First-principles data

Cu3Au3Ag2In6Sn2 (Fmm2) was studied in optB88-vdW (remark: doubtful: it includes the strain energy of another functional's geometry), where its energy relative to the composition-weighted average of Au3AgIn3Sn and Cu3AgIn3Sn in their Pmm2 forms equals 13.57 meV/atom.